Compound; Case; Method; Remark; Result
amorphous-phase InGaZnO4; "O atom (bonded to 1 Ga and 2 Zn; 3.90 Å from the defect) at an O vacancy holding one H (charge -1; as H on metal; the missing O was bonded to 3 In and 1 Zn; nearest metals Zn at 1.6 Å, In at 1.9 Å, In at 2.4 Å, In at 2.4 Å and Ga at 3.5 Å)"; DFT (r2SCAN); "not checked against measurements; a learned potential made the glass; metals trap two of the electrons, and in HSE06 such forms are almost never as stable as charge +1; without the cell's charged background, about 0.2 eV higher per unit of positive charge; with the core hole its sign may differ"; "initial-state O 1s binding-energy shift (relative to its element's mean in the defect-free film) -0.41 eV; initial-state O 1s binding-energy shift (relative to the same atom without the defect) -0.13 eV"
hydrogen-terminated silicon (110) with one Si-H bond per top-layer atom; etch step (*Si)(*SiH)2SiH + HF(g) + H2O(g) → (*Si)(*SiH)SiHF + *SiH2 + H2O(g) (HF breaking the Si-Si chain bond, with H2O as the proton's relay), 1.25 nm² slab model; rev-vdW-DF2//r2SCAN+rVV10; not checked against measurements; "co-adsorption energy of both molecules before reaction (negative if bound) -0.65 eV; reaction energy (from the separated reactants to the separated products) -0.14 eV; reaction energy (from the separated reactants to the adsorbed products, before desorption) -0.31 eV; desorption energy of the gaseous product 0.18 eV"
gas-phase reaction Sr(dmp)2 → Sr(dmp) + dmp; dmp: 3-dimethylaminopropyl; CCSD(T)//PBE0-D3(BJ); not checked against measurements; bond dissociation enthalpy at 298 K 254.8 kJ/mol
gaseous LaCl; -; PBE0-D3(BJ); a ground state's spin is unsure; energy of the triplet relative to the singlet -1.2 kJ/mol